## BVO4 in I-4
DFT-PBEsol results
lattice constant a: 4.973 Å
lattice constant c: 7.246 Å

## molybdenum (Mo)
DFT-PBE results
lattice constant a: 3.163 Å
experiment: a = 3.15 Å (bcc, 298 K)